At the DFT (PBE) level, 200 nm-grained copper with Σ5(310) coincidence site lattice boundaries and an addition of 0.072% magnesium shows a segregation energy (E_segr) of -0.837 eV.

At the DFT (PBE) level, Al with 0.3% Y, 200 nm grains and Σ5(310) boundaries shows a segregation energy (E_segr) of -1.41 eV.